DFT results

bismuth-IV, -1.6% (001) biaxial strain; DFT-PBEsol; density of states within about 0.2 eV of the Fermi energy 0.572 states/eV per atom; strain energy per atom 3.706 meV/atom; ⟨σ∥⟩ (tension positive) -1.247 GPa
CaRuO3 (space group I4/mcm), on the lattice of SrRuO3; AM05; density of states within about 0.2 eV of the Fermi energy 0.790 states/eV per atom; degree of spin polarisation around EF -19.49 %; highest spin magnetic moment among all atomic sites 0.801 μ_B
RhNiCu (space group I4mm), -1% biaxial strain in the (001) plane; DFT-PBE; density of states within about 0.2 eV of the Fermi energy 1.266 states/eV per atom; mean carrier speed at the Fermi energy 2.773 10⁵ m/s; degree of spin polarisation around EF -38.41 %; highest spin magnetic moment among all atomic sites 0.662 μ_B; strain energy per atom 1.288 meV/atom
AlFeLa2O6 (space group P4/mmm); SCAN; density of states within about 0.2 eV of the Fermi energy 0.231 states/eV per atom; degree of spin polarisation around EF -55.25 %